{"formula": "AgPt2Se4(001)", "sg": "No. 10", "xc": "r2SCAN", "surface energy σ [J m⁻²]": 0.64}
{"formula": "Na2As7Te12(001)", "sg": "No. 12", "xc": "r2SCAN", "surface energy σ [J m⁻²]": 0.06}
{"formula": "CsAg7Bi8F32(021)", "sg": "No. 71", "xc": "r2SCAN", "surface energy σ [J m⁻²]": 0.27}
{"formula": "Hf2C(01-11)", "sg": "No. 164", "xc": "r2SCAN", "surface energy σ [J m⁻²]": 2.03}
{"formula": "CuHgTeI(012)", "sg": "No. 51", "xc": "r2SCAN+rVV10", "surface energy σ [J m⁻²]": 0.31}
{"formula": "ZnAlMoO4", "sg": "R3m", "case": "(01-12) surface", "xc": "r2SCAN", "remark": "may be polar", "surface energy σ [J m⁻²]": 1.84}
{"formula": "cubic silver oxide(110)", "sg": "No. 224", "xc": "r2SCAN", "remark": "perhaps lowered by a distortion", "surface energy σ [J m⁻²]": 0.53}
{"formula": "Ag15Ta14O42(110)", "sg": "No. 2", "xc": "r2SCAN", "remark": "perhaps lowered by a distortion", "surface energy σ [J m⁻²]": 0.80}
{"formula": "Ir3BeGa2", "sg": "P4mm", "case": "(109) surface", "xc": "r2SCAN", "surface energy σ [J m⁻²]": 1.95}
{"formula": "CuIn3P2Te2", "sg": "P-4m2", "case": "(001) surface", "xc": "r2SCAN+rVV10", "surface energy σ [J m⁻²]": 0.42}
{"formula": "Cs3C14(0001)", "sg": "No. 148", "case": "terminated at a different atomic plane", "xc": "r2SCAN+rVV10", "remark": "perhaps lowered by a distortion", "surface energy σ [J m⁻²]": 0.24}
{"formula": "AlNbN2(20-21)", "sg": "No. 186", "xc": "r2SCAN", "remark": "may be polar", "surface energy σ [J m⁻²]": 2.15}
{"formula": "Ca2VWO6(110)", "sg": "No. 14", "xc": "r2SCAN+U", "surface energy σ [J m⁻²]": 1.53}
{"formula": "Sr2Th3Si3C(11-21)", "sg": "No. 193", "xc": "r2SCAN", "surface energy σ [J m⁻²]": 1.05}
{"formula": "HfSn2O6(101)", "sg": "No. 47", "xc": "r2SCAN", "surface energy σ [J m⁻²]": 1.78}
{"formula": "CaMgCdTe3", "sg": "Cc", "case": "(110) surface", "xc": "r2SCAN+rVV10", "surface energy σ [J m⁻²]": 0.38}